trigonal BaMg2As2(0001)/tetragonal La2O2Te(101) interface / r2SCAN+rVV10 / work of separation: 1.05 J m⁻² / minimum interfacial distance: 1.97 Å / interface dipole Δ: 1.78 eV
interface between Zn(0001) and MgGa2O4(001) (spinel type) / r2SCAN+rVV10 (remark: this method failed a lab check: a work of adhesion's change between two substrates) / work of separation: 0.51 J m⁻² / interfacial work of adhesion (bounded above by 2γ of the metal): 0.51 J m⁻² / Young–Dupré contact angle: 97 degrees
orthorhombic NiGe(011)/rhombohedral MgPSe3(0001) interface / r2SCAN+rVV10 (remark: this method failed a lab check: work of separation) / work of separation: 0.30 J m⁻²
cubic SnTe(110)/cubic Y2O3(110) interface / r2SCAN+rVV10 / work of separation: 0.81 J m⁻² / minimum interfacial distance: 2.10 Å / interface dipole Δ: 2.10 eV
spinel Mg2GeO4(111)/hexagonal InGaO3(0001) interface / r2SCAN+rVV10 / work of separation: 2.66 J m⁻² / minimum interfacial distance: 1.81 Å / interface dipole Δ: 2.58 eV
rhombohedral FeBO3(10-14)/B1 KI(100) interface / r2SCAN+rVV10 / work of separation: 0.29 J m⁻² / minimum interfacial distance: 2.94 Å / interface dipole Δ: 0.45 eV
cubic ZrO2(110)/sillenite Bi12SiO20(110) interface / r2SCAN+rVV10 / work of separation: 1.58 J m⁻² / minimum interfacial distance: 2.08 Å / interface dipole Δ: -0.54 eV
tetragonal Ba2Nb5O9(001)/orthorhombic InPO4(112) interface / r2SCAN+rVV10 (remark: this method failed a lab check: work of separation) / work of separation: 1.63 J m⁻²
interface between Cu(111) and MoB(110) (α-MoB type) / r2SCAN+rVV10 / work of separation: 3.60 J m⁻² / interfacial work of adhesion (bounded above by 2γ of the metal): 3.60 J m⁻² / Young–Dupré contact angle: 20 degrees / vertical distance across the interface: 1.58 Å
cubic VN(100)/cubic ZrO2(110) interface / r2SCAN+rVV10 (remark: this method failed a lab check: work of separation) / work of separation: 1.36 J m⁻²
CsCl-type NdCd(110)/orthorhombic Sr2PdO3(001) interface / r2SCAN+rVV10 (remark: this method failed a lab check: work of separation) / work of separation: 1.42 J m⁻²
fcc Cu(100)/tetragonal BaO2(001) interface / r2SCAN+rVV10 (remark: this method failed a lab check: work of separation) / work of separation: 1.73 J m⁻²